Simulation summary

formula & symmetry & case & theory & remark & ²⁷Al Fermi contact coupling A_iso [MHz] & ²⁷Al anisotropic hyperfine constant b (A∥ = a + 2b) [MHz] \\
\hline
α-aluminium oxide & R-3c & H–Hf defect pair (H_i–Hf_Al), charge -1, spin 1/2, about C1 symmetry, nucleus: Al with 6 O at 1.83 to 1.98 Å, 3.66 Å from the atom with the most spin & DD-PBE0 on HSE06 geometries & the isotropic part lacks core polarization & 18.5 & 0.83 \\
2H-aluminum nitride & - & Ti–O defect pair (Ti_Al–O_N), charge 0, spin 1, about Cs symmetry, nucleus: Al with 4 N at 1.84 to 1.90 Å, 3.16 Å from the atom with the most spin, mean of 2 alike & PBEsol on HSE06 geometries & the isotropic part lacks core polarization & 15.7 & 0.95 \\
wurtzite zinc(II) oxide & P6_3mc & Al–Ag defect pair (Al_Zn–Ag_Zn), charge +1, spin 1/2, about C1 symmetry, nucleus: Al with 4 O at 1.75 to 1.79 Å, part of the defect, 3.46 Å from the atom with the most spin & HSE06 & the isotropic part lacks core polarization & -0.01 & 0.30 \\
rutile TiO2 & P42/mnm & Al on Ti's site next to Ga on Ti's site, charge -1, spin 1/2, about C1 symmetry, nucleus: Al with 6 O at 1.86 to 1.96 Å, part of the defect, 1.96 Å from the atom with the most spin & HSE06 & this charge is never the stable one; the isotropic part lacks core polarization & -18.5 & 1.05 \\
monoclinic gallia & - & Be–Al defect pair (Be_Ga–Al_Ga), charge +1, spin 1, on the Ga site with 4 O at a mean 1.84 Å and the Ga site with 6 O at a mean 2.00 Å, about C1 symmetry, nucleus: Al with 6 O at 1.89 to 2.00 Å, part of the defect, 4.58 Å from the atom with the most spin & PBEsol on HSE06 geometries & the isotropic part lacks core polarization & -0.34 & 0.14 \\
monoclinic HfO2 & P21/c & Al on Hf's site next to S on O's site, charge 0, spin 1/2, on the O site with 3 Hf at a mean 2.08 Å, about C1 symmetry, nucleus: Al with 4 O at 1.76 to 2.09 Å and 1 S at 2.25 Å, part of the defect, 2.25 Å from the atom with the most spin & PBEsol on HSE06 geometries & this charge is never the stable one; the isotropic part lacks core polarization & -8.36 & 0.68 \\
HZO & Pc & Ga–Al defect pair (Ga_Hf–Al_Zr), polar orthorhombic phase, Hf and Zr in alternate (001) planes, charge -1, spin 1/2, about C1 symmetry, nucleus: Al with 6 O at 1.92 to 2.00 Å, part of the defect, 1.95 Å from the atom with the most spin & PBEsol on HSE06 geometries & this charge is never the stable one; the isotropic part lacks core polarization & -23.1 & 0.79 \\